Simulation summary

DFT (r2SCAN) gives CuZr$_2$N$_3$ (P2$_1$/m, #11) a magnetic moment of 0.0 μB/atom.
DFT (r2SCAN) gives CoSc$_2$VN$_4$ (P$\bar{1}$, #2) (remark: the magnetic order is undecided) a magnetic moment of 0.1 μB/atom.
DFT (r2SCAN) gives VO2F (C2) a magnetic moment of 0.0 μB/atom.
DFT (r2SCAN) predicts that Ag2ScRuO5 (P-1) has a magnetic moment of 0.0 μB/atom.
DFT (r2SCAN) predicts that layered hexagonal AlN (P63/mmc) has a magnetic moment of 0.0 μB/atom.
DFT (r2SCAN) gives Ta$_6$ReAu (Pm$\bar{3}$, #200) a magnetic moment of 0.0 μB/atom.
DFT (r2SCAN) predicts that CoInSn$_2$ (Cmmm, #65) has a magnetic moment of 0.0 μB/atom.
r2SCAN+U gives Mg$_5$MnV$_2$O$_8$ (I2$_1$2$_1$2$_1$, #24) a magnetic moment of 0.0 μB/atom.
r2SCAN+rVV10 predicts that B$_2$O$_2$S (P2$_1$/m, #11) has a magnetic moment of 0.0 μB/atom.
DFT (r2SCAN) predicts that Mn2Fe6H (Fm-3m) has a magnetic moment of 0.5 μB/atom.
DFT (r2SCAN) gives Sc$_5$C$_3$As (Pbam, #55) a magnetic moment of 0.0 μB/atom.
DFT (r2SCAN) gives RbBaNbO$_4$ (P2$_1$/c, #14) a magnetic moment of 0.0 μB/atom.